{"formula": "clean Mo(110) vs. amorphous SiO2 with 4.1 OH/nm²", "case": "initial uptake of bis(tert-butylimido)bis(dimethylamido)molybdenum after the inhibitor (dimethylamino)trimethylsilane (100 Pa; a layer with a one-molecule gap in each cell wherever it stays), precursor pressure of 10 Pa", "xc": "transition-state theory on optB88-vdW//r2SCAN+rVV10 (no better than guessing on published processes)", "remark": "r2SCAN+rVV10 missed its lab check on sticking probabilities; first steps on ideal surfaces, not a film's selectivity; one patch of a glass that a learned potential made; the slab has a lower form; this approach missed its lab check on selectivity; uptake on Mo(110) may be too high; uptake on SiO2 is rough", "log10 of the uptake rate ratio of Mo(110) to SiO2 at 150 °C": 0.0, "log10 of the uptake rate ratio of Mo(110) to SiO2 at 250 °C": 0.8}